DFT results

Compound  Space group  System  Functional  Remark  Result
Ta2VO6  P42/mnm  -  r2SCAN+rVV10  -  highest magnetic moment on any atom 2.04 μB; volume magnetization μ0M 0.00 T; magnetic energy difference ΔE = E_other − EFM (lowest-energy other order) -17 meV per magnetic atom
Rh2RuS4  #12  -  r2SCAN+rVV10  -  mass density 6.53 g/cm^3; energy relative to competing phases 90 meV atom⁻¹; cohesive energy per atom 4.94 eV/atom; total density of states (TDOS) at EF 0.50 per eV per atom
Hf2Nb3AlGeSi2  #62  -  r²SCAN  -  computed Eg 0.00 eV
Li6Cu4Be5Sn4SiS20 (100)  #82  -  r²SCAN  -  E_vac − E_VBM 5.57 eV
CdZn3P8  #5  -  r2SCAN+rVV10  -  magnetic moment 0.00 μ_B/atom
HfZr2S3  #129  -  r2SCAN+rVV10  -  average volume per atom 17.6 Å³ per atom
MoN2 (100)  #227  -  r2SCAN+rVV10  may be polar  surface energy 1.67 J/m^2
ZnScAlO4  R3m  (10-14) surface  r²SCAN  -  surface energy 1.58 J/m^2
Na2Li2Ru7Ga2Al6  #139  -  r2SCAN+rVV10  -  average volume per atom 15.4 Å³ per atom
Sr16PtTe15O64  #3  -  r²SCAN  the magnetic order is undecided  highest magnetic moment on any atom 0.54 μB; volume magnetization μ0M 0.02 T
MnNi12Ge2Si10  #47  -  r²SCAN  -  mass density 6.41 g/cm^3; energy relative to competing phases 56 meV atom⁻¹; cohesive energy per atom 4.94 eV/atom; total density of states (TDOS) at EF 0.31 per eV per atom
Na2LiSn3N3  #36  -  r2SCAN+rVV10  -  bulk modulus K 57 GPa
Sc4GeTe3  #65  -  r2SCAN+rVV10  -  average volume per atom 24.2 Å³ per atom
Rb2Ca8Si3As2  #166  -  r²SCAN  -  average volume per atom 32.7 Å³ per atom
Zr3Ru4Bi (112)  #123  -  r2SCAN+rVV10  -  work function Φ 4.14 eV
MnCr2O6  #136  -  r²SCAN  -  formation enthalpy -2.11 eV/atom